First-principles data

[r²SCAN+D3(BJ)] tantalum disulphide (space group R-3m), point defect O_S, x_O = 3.12% (remark: doubtful: a reported test of magnetic order or of stability may not show what is said of it): near-Fermi-level density of states (DOS, window half-width ≈ 0.4 eV) = 0.330 states/eV per atom
[PET-OMAD-S (machine-learned potential)] Ta2Sn (space group I4/mmm), (110) surface, 10.0 Å film: surface energy per unit area = 1.80 J/m^2